{"compound": "gas-phase dissociative ionization e⁻ + SiH2(py) → SiH2⁺ + pyridine + 2 e⁻", "system": "py: pyridine", "method": "CCSD(T)//ωB97X-D3(BJ)", "remark": "not checked against measurements", "thermochemical threshold energy at 0 K [eV]": 10.39}